- ZrTe2 [P63mc, no. 186], 2D sheet, 3 ML: r²SCAN+D3(BJ) average DOS within approximately ±0.2 eV of the Fermi level 0.249 states/eV per atom